wurtzite boron nitride, N_{i}[0] defect, in the boron-rich limit, using a cell of 36 atoms by PBE (remark: doubtful: it includes the strain energy of another functional's geometry) => ΔE_f 12.11 eV
Al3Ag (space group Cmmm), Ag_{Al}[0] defect (next to 4 Ag and 8 Al), in the silver-rich limit, using a cell of 32 atoms by revPBE+D3(BJ) (remark: doubtful: it includes the strain energy of another functional's geometry) => ΔE_f -0.06 eV